Calculated properties

- YNbO4 [P2/c]: GGA-PBEsol v_t (polycrystal) 3.512 km s⁻¹, Debye temperature from elastic constants 510.5 K
- Mg3HgGe2Se8 [C2]: PET-OMat-S (machine-learned potential) v_t (polycrystal) 1.820 km s⁻¹, Debye temperature from elastic constants 200.5 K
- PdPt3S4 [Fmmm]: r²SCAN v_t (polycrystal) 1.873 km s⁻¹, Debye temperature from elastic constants 237.4 K
- NiRu3Al4 [Im-3m]: r²SCAN v_t (polycrystal) 4.042 km s⁻¹, Debye temperature from elastic constants 569.9 K
- Fe2RuCo3Ni6 [Cm]: MACE-MPA-0 (machine-learned potential) v_t (polycrystal) 3.119 km s⁻¹, Debye temperature from elastic constants 461.1 K
- Sn2Si5C [P-42m]: PET-OMat-S (machine-learned potential) v_t (polycrystal) 2.840 km s⁻¹, Debye temperature from elastic constants 346.1 K
- Nb6BiSb [Pm-3]: SevenNet-0 (machine-learned potential) v_t (polycrystal) 2.321 km s⁻¹, Debye temperature from elastic constants 290.2 K
- Sr6SnPbO2 [Fm-3m]: MACE-MPA-0 (machine-learned potential) v_t (polycrystal) 2.564 km s⁻¹, Debye temperature from elastic constants 278.3 K
- Pd3PtS4 [Fmmm]: GGA-PBEsol v_t (polycrystal) 1.786 km s⁻¹, Debye temperature from elastic constants 228.5 K
- CsRbPtI6 [F-43m]: BLYP v_t (polycrystal) 0.986 km s⁻¹, Debye temperature from elastic constants 92.63 K
- ZnCd3TeSe2S [Cm]: PET-OMAD-S (machine-learned potential) v_t (polycrystal) 1.764 km s⁻¹, Debye temperature from elastic constants 196.7 K
- SnSi7 [P-43m]: GGA-PBE v_t (polycrystal) 4.256 km s⁻¹, Debye temperature from elastic constants 499.8 K
- Cs2PdPt2S4 [C2/m]: PET-MAD-S 1.6 (machine-learned potential) v_t (polycrystal) 1.347 km s⁻¹, Debye temperature from elastic constants 148.9 K
- La4Pt4BiSb3 [P-43m]: r²SCAN v_t (polycrystal) 1.741 km s⁻¹, Debye temperature from elastic constants 194.4 K
- Fe3W [Fm-3m]: EAM (force field) v_t (polycrystal) 2.883 km s⁻¹, Debye temperature from elastic constants 417.0 K
- Mg2SiGeAs4 [I-4]: SevenNet-0 (machine-learned potential) v_t (polycrystal) 2.119 km s⁻¹, Debye temperature from elastic constants 243.5 K
- Na2MgSeS [I212121]: GGA-PBEsol v_t (polycrystal) 2.215 km s⁻¹, Debye temperature from elastic constants 248.7 K
- Nb2WTaMo [Amm2]: PET-OMat-S (machine-learned potential) v_t (polycrystal) 2.140 km s⁻¹, Debye temperature from elastic constants 278.2 K
- LaNi2Pt3 [Cmmm]: SevenNet-l3i5 (machine-learned potential) v_t (polycrystal) 2.054 km s⁻¹, Debye temperature from elastic constants 265.1 K
- Al6AsPN4 [Cm]: MACE-MPA-0 (machine-learned potential) v_t (polycrystal) 4.226 km s⁻¹, Debye temperature from elastic constants 590.8 K
- K4CdAsP [R3m]: r²SCAN v_t (polycrystal) 1.858 km s⁻¹, Debye temperature from elastic constants 184.8 K
- AlIn3N4 [P-43m]: GGA-PBEsol v_t (polycrystal) 3.199 km s⁻¹, Debye temperature from elastic constants 441.5 K
- Hf2TiVO8 [P-1]: SevenNet-l3i5 (machine-learned potential) v_t (polycrystal) 3.596 km s⁻¹, Debye temperature from elastic constants 529.6 K
- La4Te3SO4 [Cm]: MACE-MPA-0 (machine-learned potential) v_t (polycrystal) 1.785 km s⁻¹, Debye temperature from elastic constants 212.3 K
- Th3Co3Sn2Pb [Amm2]: PET-OMat-S (machine-learned potential) v_t (polycrystal) 2.009 km s⁻¹, Debye temperature from elastic constants 240.1 K
- TaW3 [Cmmm]: GGA-PBEsol v_t (polycrystal) 2.650 km s⁻¹, Debye temperature from elastic constants 349.5 K
- Zn6TeSO4 [Cm]: MACE-MPA-0 (machine-learned potential) v_t (polycrystal) 2.355 km s⁻¹, Debye temperature from elastic constants 316.2 K
- Ni3PdSiGe3 [Pm]: PET-OMat-S (machine-learned potential) v_t (polycrystal) 2.539 km s⁻¹, Debye temperature from elastic constants 351.6 K
- In2Al2AsSb3 [Amm2]: MACE-MPA-0 (machine-learned potential) v_t (polycrystal) 2.092 km s⁻¹, Debye temperature from elastic constants 221.3 K
- In2AlGaP2As2 [Fmm2]: r²SCAN v_t (polycrystal) 2.918 km s⁻¹, Debye temperature from elastic constants 334.3 K
- Pd6Bi3SbSe4 [Cm]: PET-OMAD-S (machine-learned potential) v_t (polycrystal) 1.250 km s⁻¹, Debye temperature from elastic constants 152.7 K
- ZrTiW12 [Cmmm]: EAM (force field) v_t (polycrystal) 2.720 km s⁻¹, Debye temperature from elastic constants 356.7 K